[r²SCAN] tetragonal Sr2Sc2Si2O (#139), Sr 3d core level, reference: strontium, in space group 225: XPS binding energy referenced to E_F = 133.29 eV, core-level shift (CLS) = -0.91 eV, core-level binding energy shift due to initial-state effects = -1.28 eV, BE shift due to core-hole screening = 0.37 eV
[r2SCAN+rVV10] orthorhombic ordered CdSe0.25S0.75 (#31): nearest-neighbour Cd–S distance = 2.53 angstrom, nearest-neighbour Cd–Se distance = 2.63 angstrom
[r²SCAN] tetragonal ordered Hf0.5Zr0.5O2 (#115): highest polar longitudinal optical phonon frequency = 735 cm-1
[r²SCAN] orthorhombic Y2Se2S (#63), at 300 kelvin: median free path ℓ of the phonons that carry heat = 8.1 nm, median v_g (heat carriers) = 2.1 km s⁻¹, median relaxation time of heat-carrying phonons = 4.1 ps